Simulation summary

monoclinic ZrO<sub>2</sub> [P2<sub>1</sub>/c, monoclinic], zirconium-site gallium adjacent to zirconium-site hafnium, charge 0, spin 1/2, about C1 symmetry, nucleus: Zr with 7 O at 2.05 to 2.29 Å, 2.29 Å from the atom with the most spin | r2SCAN on HSE06 geometries (remark: a lower, rearranged state exists) | quadrupole coupling eQVzz/h of ⁹¹Zr -33.8 MHz | net spin on the atom (in its Voronoi cell) -0.013 electrons
ordered Hf<sub>0.5</sub>Zr<sub>0.5</sub>O<sub>2</sub> [Pc, monoclinic], zirconium-site lanthanum adjacent to hafnium-site strontium, polar orthorhombic phase, Hf and Zr in alternate (001) planes, charge 0, spin 1/2, about C1 symmetry, nucleus: Zr with 7 O at 2.11 to 2.19 Å, 2.14 Å from the atom with the most spin | HSE06 hybrid DFT (remark: the defect's images may have set the spin's place) | quadrupole coupling eQVzz/h of ⁹¹Zr 10.0 MHz | field-gradient asymmetry η 0.55 | net spin on the atom (in its Voronoi cell) -0.007 electrons | net s spin on the atom (in its PAW sphere) -0.002 electrons | net p spin on the atom (in its PAW sphere) -0.001 electrons | net d spin on the atom (in its PAW sphere) -0.005 electrons